Simulation summary

We ran rVV10 on CuAgS [C2/m] (remark: doubtful: the cell and its end members may not have kept one structure) and found that its mixing energy relative to Cu2S and Ag2S in the C2/m structure is 9.623 meV per atom.